Calculated properties

In2Se (P-3m1) was studied in r²SCAN (remark: without LO-TO splitting), where its top zone-centre optical mode equals 124 1/cm. HfPdAl2 (P4/mmm, #123) (on the lattice of HfPdGa2) was studied in rev-vdW-DF2 (remark: without LO-TO splitting), where its top zone-centre optical mode equals 322 1/cm. SrCuF4 (I4/mcm, #140) was studied in LDA (remark: doubtful: it includes the strain energy of another functional's geometry), where its E_form equals -2.93 eV per atom. Within r²SCAN, MgCdSc8Zr2 (I4/mmm) (+1.6% biaxial strain in the (110) plane) is found to have a strain perpendicular to the (110) plane of -0.913 %. Within PBEsol, Al3As2Sb (I-4m2, #119) is found to have a lowest zone-center optical phonon frequency (negative if imaginary) of 67.75 1/cm. Within PET-OMat-S (machine-learned potential), Li2PbGeSe3S (Cm, #8) is found to have a vt (polycrystal) of 1.849 km s⁻¹ and a Debye temperature derived from elastic moduli of 210.6 K. Within PBEsol, MgCdHgTe3 (P3m1, #156) is found to have a C33 of 62.52 GPa, a C44 of 11.20 GPa, a Poisson's ratio (Voigt–Reuss–Hill average) of 0.351, a longitudinal sound velocity vl (polycrystalline) of 3.129 km s⁻¹, a vt (polycrystal) of 1.498 km s⁻¹ and a Debye temperature derived from elastic moduli of 154.7 K. ZnGa2SnO6 (P-3m1, #164) was studied in r²SCAN+D3(BJ) (remark: doubtful), where its lattice thermal conductivity κL along c at room temperature equals 2.698 W/(m·K). Within r²SCAN, Nb2HfC3 (Immm, #71) is found to have a resistivity ρ at 300 K of 23.7 μΩ·cm. AlSiTe3 (C2/m, #12) was studied in HSE06, where its calculated Eg^dir equals 1.795 eV. Within HSE06, Ca3Zn (P-6m2, #187) is found to have an average volume per atom of 37.1 Å3/atom. NiCu3 (Pm-3m) was studied in r²SCAN, where its E_form equals 0.03 eV per atom.